Simulation summary

Au2N4TeSe (space group No. 2), P-1 order with 100% unlike pairs; r²SCAN (remark: doubtful: it includes the strain energy of another functional's geometry); energy relative to the P1 order 1.016 meV/atom
BiSn2SbTe5 (space group No. 1); r²SCAN; volume 35.0 Å³ per atom
CoCuNdP2 (space group No. 119); HSE06; net magnetic moment 0.60 μB per atom
Ni4Co5Al (space group No. 156); r²SCAN; net magnetic moment 1.13 μB per atom
Ru3Ni2Cu (space group P3m1); LDA; density of states within about 0.2 eV of the Fermi level 1.069 states/eV per atom
AuSbAs (space group No. 198); PBEsol+SOC; density of states within about 0.4 eV of the Fermi level 0.399 states/eV per atom
NiPt2Ta (space group No. 139), +2% uniaxial strain along [001]; BEEF-vdW; density of states within about 0.2 eV of the Fermi level 0.435 states/eV per atom; mean Fermi velocity 4.751 10⁵ m/s; energy relative to the unstrained cell 4.245 meV/atom; uniaxial stress, positive in tension 4.625 GPa
O (space group No. 136); r2SCAN+D3(BJ); largest spin moment on one atom 0.832 μB
AlCsS2 (space group No. 166); MACE-MPA-0 (machine-learned potential); volume 23.6 Å³ per atom
BaHfAs2O8 (space group P-3m1); SCAN; volume 16.1 Å³ per atom
BaCaAl4O8 (space group Pm), -2.25% biaxial strain in the (100) plane, other dimensions held; PET-OMat-S (machine-learned potential); energy relative to the unstrained cell 11.28 meV/atom; mean in-plane stress, positive in tension -7.400 GPa
GaHf4V3 (space group No. 47); r²SCAN; net magnetic moment 0.99 μB per atom
Al6NP4As (space group No. 156); GFN1-xTB (tight binding); bulk modulus 71 GPa
Zr2HfN (space group No. 71), -1.5% biaxial strain in the (001) plane; r²SCAN; longest distance from Zr to its first shell of neighbours 2.265 Å; strain normal to the (001) plane 0.960 %
TlIH6 (space group No. 166); HSE06; calculated band gap 0.00 eV
CuGe2SSe2 (space group No. 156); SOGGA11; density of states within about 0.4 eV of the Fermi level 0.327 states/eV per atom
CuNiMg2 (space group No. 225); MACE-MPA-0 (machine-learned potential); shear modulus (Hill average) 28.85 GPa; Young's modulus (Hill average) 76.48 GPa; elastic constant C11 86.45 GPa; elastic constant C12 66.20 GPa; elastic constant C44 56.21 GPa; Poisson's ratio (Hill average) 0.325
GaIn2Sc2N5 (space group No. 160); PET-OMat-S (machine-learned potential); lowest optical phonon at the zone centre (negative if imaginary) 69.09 cm⁻¹
C4H5Br3O3 (space group No. 2), at 6 GPa; rVV10 (remark: doubtful); hole mass (harmonic mean over directions) 2.029 m_e
Ag3ZrSe4 (space group Pc); vdW-DF3-opt1; density of states within about 0.4 eV of the Fermi level 0.399 states/eV per atom
Ga5Ir2Ba (space group No. 71), +1.5% shear strain between [001] and [100]; PBEsol; density of states within about 0.2 eV of the Fermi level 0.447 states/eV per atom; energy relative to the unstrained cell 0.459 meV/atom; shear stress 0.495 GPa
W2Nb2CN2 (space group No. 1); r²SCAN; volume 11.6 Å³ per atom
Pb5Pt2 (space group No. 166); LDA; density of states within about 0.2 eV of the Fermi level 0.481 states/eV per atom
AlLiSe2 (space group No. 122); HSE06; lattice constant a 5.863 Å; lattice constant c 10.77 Å; density 3.442 g/cm³; mean distance to the nearest neighbour 2.434 Å; shortest distance from Li to its first shell of neighbours 2.555 Å; longest distance from Li to its first shell of neighbours 2.555 Å